DFT results

LC-ωPBE-D3(BJ)/SMD//B3LYP-D4 with no outer waters run on aqueous conversion of [Ni(C3H4N2)2(OH)(H2O)3]⁺ (octahedral, triplet, ligand bound by 2 ring N, protonated at ring N ×2) to [Ni(C3H3N2)(C3H4N2)(H2O)4]⁺ (octahedral, triplet, ligand bound by 2 ring N, protonated at ring N), balanced by liquid water; ligand, in any protonation state: imidazole (remark: not checked against measurements) finished: standard Gibbs energy change at 25 °C = 7.6 kJ/mol
HSE06 on r²SCAN geometries run on amorphous mixed oxide of indium, gallium and zinc in the atomic proportions 1:4:1, Ga atom (bonded to 4 O and 1 H; to 4 O without the defect; 1.81 Å from the defect) at interstitial H (charge -1; as H on metal; nearest metals Ga at 1.6 Å, Ga at 1.8 Å, Zn at 2.8 Å, Ga at 3.1 Å and In at 3.2 Å) (remark: such values missed their lab check; a learned potential made the glass; usually not the lowest form at this charge) finished: quadrupole coupling C_Q of ⁷¹Ga = 13.4 MHz
r2SCAN meta-GGA run on a-GaZnO (Ga:Zn = 1:2), O atom (bonded to 1 Ga and 3 Zn; 3.25 Å from the defect) at an O vacancy holding one H (charge -1; as H on metal; the missing O was bonded to 4 Zn; nearest metals Zn at 1.7 Å, Zn at 2.0 Å, Zn at 2.3 Å, Zn at 2.7 Å and Zn at 3.3 Å) (remark: not checked against measurements; a learned potential made the glass; it may ionize in a larger cell; metals trap two of the electrons, and in HSE06 such forms are almost never as stable as charge +1; includes a lasting rearrangement of the glass; without the cell's charged background, about 0.2 eV higher per unit of positive charge; with the core hole its sign may differ) finished: initial-state O 1s binding-energy shift (relative to its element's mean in the defect-free film) = 0.14 eV, initial-state O 1s binding-energy shift (relative to the same atom without the defect) = -0.05 eV
optB88-vdW//rev-vdW-DF2 run on reaction Si2Cl6* → 2 SiCl3* on Mo/Si-terminated tetragonal MoSi2(110) (remark: not checked against measurements) finished: reaction energy (each species adsorbed separately) = -1.05 eV
ωB97M-V//ωB97X-D3(BJ) run on gaseous Sc(OH)(OiPr)2, name: hydroxodiisopropoxoscandium finished: Sc 4s share of the extra electron's orbital in the relaxed anion = 40 %, Sc 3d share of the extra electron's orbital in the relaxed anion = 28 %, share of the extra electron's orbital in the relaxed anion that lies outside the free atoms' occupied shells = 28 %, root-mean-square radius of the extra electron's orbital in the relaxed anion = 2.5 Å
collision theory for hard spheres 5 Å across run on insertion channel of the gas-phase SiF₂ + IrCl(CO)₃ reaction leading to Ir(SiClF₂)(CO)₃ (remark: not checked against measurements; no saddle was found, and the real rate may be far lower; may be far slower at low pressure) finished: log10 of an upper bound on the rate constant in cm³ molecule⁻¹ s⁻¹ (100 °C, high-pressure limit) = -9.5, log10 of an upper bound on the rate constant in cm³ molecule⁻¹ s⁻¹ (200 °C, high-pressure limit) = -9.5, log10 of an upper bound on the rate constant in cm³ molecule⁻¹ s⁻¹ (300 °C, high-pressure limit) = -9.4, log10 of an upper bound on the rate constant in cm³ molecule⁻¹ s⁻¹ (400 °C, high-pressure limit) = -9.4
r²SCAN+rVV10 run on polar Pca2₁ ZrO₂ with cation-site fractions of 3.12% Ga and 3.12% V, 0 GPa, one Zr₃₀GaVO₆₄ quasirandom supercell, lowest of the unconstrained ferroelectric switching paths found, 32 formula units (remark: not checked against measurements) finished: switching barrier = 9.2 meV per formula unit
RPBE//rev-vdW-DF2 run on NiI₂ adsorbed on the Al-terminated NiAl(100) surface (remark: the same calculation in rev-vdW-DF2 missed its lab check) finished: adsorption energy (negative if bound) = -4.28 eV, formation energy (against Ni(s), HI(g) and H2(g)) = -3.89 eV
RPBE//rev-vdW-DF2 run on reaction Pt(Cp)* + H* → Pt* + CpH* on Pt(111) (remark: the saddle is only one stage's, and another may be higher; DFT didn't follow the whole path) finished: activation barrier from the separately adsorbed reactants = 1.20 eV
r2SCAN meta-GGA run on C_O+F near the a-SiO₂/a-InGaZnO₄ interface (model 2), at a depth of 1.9 Å in amorphous InGaZnO₄ from interface 1 (remark: one site in one model; one charge is only metastable; the glass itself may hold the carrier; includes a wider rearrangement of the stack; an unsure charge correction; its depth differs with its charge; the same calculation in HSE06 missed its lab check) finished: transition level above valence band of amorphous InGaZnO4 (+5/+1) = 2.30 eV
PBEsol on HSE06 geometries run on alpha-quartz SiO2 [P3221], Sn on Si's site next to Zr on Si's site, charge +1, spin 1/2, about C1 symmetry, nucleus: Si with 4 O at 1.59 to 1.63 Å, 3.71 Å from the atom with the most spin (remark: the isotropic part lacks core polarization) finished: isotropic ²⁹Si hyperfine coupling a = 3.87 MHz, axial ²⁹Si hyperfine coupling b (A∥ = a + 2b) = -0.43 MHz
rev-vdW-DF2 run on CH₃OH* → CH₃* + OH* on C₆H₆-precovered Mo(110) (1.7 C₆H₆/nm²), slab cell with a surface area of 1.75 nm² (remark: this method missed its lab check on clean surfaces' barriers; the program warned about an electronic state) finished: activation barrier from the adsorbed reactant = 0.97 eV, reverse activation barrier from the separately adsorbed products = 2.83 eV